{"compound": "fluorite-type PtAl2", "space_group": "Fm-3m", "method": "RPBE", "remark": "not checked against measurements", "squared Drude plasma energy [eV²]": 61.6}
{"compound": "equilibrium in water between reactants [Au(CH4N2S)(H2O)]⁺ + CH4N2S and products [Au(CH4N2S)2]⁺ + H2O", "system": "ligand, in any protonation state: thiourea", "method": "ωB97M-V/SMD//B3LYP-D4 with no outer waters", "remark": "this method missed its lab check; the method's mean absolute error on like measurements is 8.1 log units", "log10 of the binding constant at 25 °C": 12.9, "standard Gibbs energy of reaction at 25 °C [kJ/mol]": -73.7}